{"compound": "Si(110), with one H on each top Si atom", "system": "etch step (*Si)SiH3 + H(g) → *Si• + SiH4(g) (H• breaking the last Si-Si back bond; once the site has reacted with 2 H2), 1.25 nm² cell", "method": "r2SCAN+rVV10", "remark": "may include the relief of strain in an etched pit", "zero-point correction to the reaction energy (from the separated reactants to the separated products) [eV]": 0.13}
{"compound": "H-terminated Si(001)-(2×1) except at the reaction site", "system": "reaction GaCl3(g) → GaCl2* + Cl* (dissociative adsorption; GaCl2 goes to the Ge atom and Cl to the Si atom) at neighbouring atoms of two dimers in one row (bare Si and bare Ge), 2.36 nm² cell", "method": "r2SCAN+rVV10", "zero-point correction to the reaction energy (from the separated reactants to the product) [eV]": 0.03}
{"compound": "α-cristobalite SiO₂(101) surface with a single-silanol density of 4.9 nm⁻²", "system": "reaction O-GaMe2* → O-Ga(CH2)* + CH4 (hydrogen transfer between ligands; following O-H* + GaMe3 → O-GaMe2* + CH4; the grafted Ga is bonded to one O and one OH of the surface), 1.63 nm² cell", "method": "r2SCAN+rVV10", "remark": "other bonds change too", "zero-point correction to the reaction energy (to the separated products) [eV]": 0.00}